With r2SCAN, we obtain for FeSi4P4 (P1) an energy offset between the first and second valence bands of 0.03 eV.
With r2SCAN, we obtain for orthorhombic Rh2O3 (Pbcn) an energy offset between the first and second valence bands of 0.01 eV.
Calculations on trigonal Bi3SeCl7 (P3m1) with r2SCAN+rVV10 yield an energy offset between the first and second valence bands of 0.13 eV.
Calculations on CaAg2SiTe4 (I-42m) with r2SCAN+rVV10 yield an energy offset between the first and second valence bands of 0.39 eV.
With r2SCAN, we obtain for monoclinic ReCaO4Cl (C2/m) an energy offset between the first and second valence bands of 0.06 eV.
With r2SCAN+rVV10, we obtain for C7H7BrN2O (P-1) an energy offset between the first and second valence bands of 0.03 eV.
Calculations on triclinic C14H15Br2NO (P-1) with r2SCAN+rVV10 yield an energy offset between the first and second valence bands of 0.06 eV.
Calculations on monoclinic CsNCl (P21/c) with r2SCAN+rVV10 yield an energy offset between the first and second valence bands of 0.00 eV.
Calculations on orthorhombic In2Ba3P4 (Pnnm) with r2SCAN+rVV10 yield an energy offset between the first and second valence bands of 0.06 eV.
With r2SCAN, we obtain for monoclinic AgSbO3 (C2/m) an energy offset between the first and second valence bands of 0.18 eV.
With r2SCAN+rVV10, we obtain for RbScGeCl6 (P312) an energy offset between the first and second valence bands of 1.32 eV.
With r2SCAN, we obtain for CaMg6ZnO8 (P4/mmm) an energy offset between the first and second valence bands of 0.64 eV.
Calculations on monoclinic RuSrO3 (C2/m) with r2SCAN yield an energy offset between the first and second valence bands of 0.37 eV.
With r2SCAN+rVV10, we obtain for triclinic C6H17Cl3GeO2P2 (P-1) an energy offset between the first and second valence bands of 0.67 eV.
With r2SCAN+rVV10, we obtain for monoclinic Ba6AsP2N (P21/c) an energy offset between the first and second valence bands of 0.00 eV.
With r2SCAN+rVV10, we obtain for CsInP2Se7 (C2) an energy offset between the first and second valence bands of 0.14 eV.